Calculations on KAgPaTe3 in Cmcm with r2SCAN+rVV10 yield a Vzz(K) of 0.139 ×10²¹ V/m², an electric field gradient asymmetry η at the potassium nucleus of 0.95, a K quadrupolar coupling magnitude of 0.202 MHz, a K NQR frequency ν_NQR (highest line) of 0.115 MHz, a Vzz(Ag) of -1.60 ×10²¹ V/m² and an electric field gradient asymmetry η at the silver nucleus of 0.06.
Calculations on La3MgC in C2/m with r²SCAN yield a n(La 5d) per atom summed over filled states of 2.3, a centre of gravity of the occupied La 5d states with respect to the Fermi energy of -1.39 eV, a n(La 4f) per atom summed over filled states of 0.1, a centre of gravity of the occupied La 4f states with respect to the Fermi energy of -1.26 eV, a n(C 2p) per atom summed over filled states of 3.1 and a centre of gravity of the occupied C 2p states with respect to the Fermi energy of -1.83 eV.
With r2SCAN+U, we obtain for Ac2MnSnO6 in C2/m a Vzz(Mn) of -1.32 ×10²¹ V/m², an electric field gradient asymmetry η at the manganese nucleus of 0.41, a Mn quadrupolar coupling magnitude of 10.5 MHz, a Mn NQR frequency ν_NQR (highest line) of 3.05 MHz, a Vzz(Ac) of -25.9 ×10²¹ V/m² and an electric field gradient asymmetry η at the actinium nucleus of 0.81.
Calculations on Mg2Cr2O7 in C2/m with r2SCAN+U yield a hole effective mass mh* at 4° from the (100) normal of 2.8 m_e, an effective mass of holes at 4° to the c-axis of 5.9 m_e and a mh* along b of 11 m_e.
With r²SCAN, we obtain for NaClF5 in Cmcm a Cl–F nearest-neighbor distance of 1.77 Å and a Na–F nearest-neighbor distance of 2.26 Å.
Calculations on RbPuIrO6 in C2/m with r2SCAN+U yield a m(Ir) of -0.69 Bohr magnetons.
With r2SCAN+SOC, we obtain for ZrO2 in Pnma a magnitude of the valence-band spin splitting of 0.00 meV, a VB spin-splitting coefficient α of 0.00 eV Å, a conduction-electron spin splitting of 0.00 meV and a k-linear conduction-band spin-splitting coefficient of 0.00 eV Å.
Calculations on RhSbSe in Pmn21 with r²SCAN yield a volume-normalized absorption cross section of a small nanosphere in water (400–700 nm) of 7.7 μm²/μm³ and a volume-normalized absorption cross section of a small nanosphere in water (700–1350 nm) of 1.1 μm²/μm³.